When the CH3N(C)CH2/W(110) adsorption system is calculated with rev-vdW-DF2, the shortest C–W bond length between adsorbate and surface is 2.08 Å, the shortest N–W bond length between adsorbate and surface is 2.23 Å, the d_max(C-N) within the adsorbate is 1.49 Å and the d_max(C-H) within the adsorbate is 1.11 Å.